DFT results

r²SCAN+rVV10 gives initially bare Ru(10-10), after adsorbing 1.1 F per nm² (0.92 nm² cell) (remark: from a provisional projection; r2SCAN+rVV10's magnetism here may be an artefact) a F-Ru ICOHP (avg.), added F attached to 2 Ru of -2.12 eV and a mean F-Ru bond order (ICOBI) for added F bonded to 2 Ru of 0.25.